First-principles data

crystal	space group	case	theory	remark	result
hafnium tin selenide (Hf2SnSe6)	P-3m1	point defect P_Se (site 1 of 3), 1 in 24	LDA	doubtful	net spin magnetisation per cell 0.332 Bohr magnetons; maximum atom-resolved spin moment 0.025 Bohr magnetons
Hf2Si3C5	P3m1	-	r2SCAN	-	a 3.268 Å; length of lattice vector c 13.54 Å
KSn2SiP3	Pmc21	-	PBE0@PBE	-	computed VBM–CBM gap 2.32 eV
Cs2Al2As2O7	Imm2	-	LDA	doubtful: it includes the strain energy of another functional's geometry	E_form -2.28 eV per atom
BiSbSe2Te	R3m	sheet, 2 layers	PBEsol+D3	-	ionisation energy 5.14 eV
fluorite-type LaH2	Fm-3m	(110) surface, 5.9 Å film	PBE	-	electronic density of states near the Fermi level (within about 0.2 eV) 0.386 states/eV per atom
tantalum niobium nitride (TaNbN2)	P-6m2	(11-20) surface, 5.9 Å film	PBE	-	average nearest-neighbour interatomic distance 2.114 Å; slab thickness between the outermost nuclei 4.240 Å; minimum nearest-neighbour distance 2.047 Å
VCo2Sn	Fm-3m	(110) surface, 4.3 Å film	PBE	doubtful	electronic density of states near the Fermi level (within about 0.2 eV) 1.150 states/eV per atom; spin polarisation of the electronic states near the Fermi level 4.32 %; maximum atom-resolved spin moment 0.626 Bohr magnetons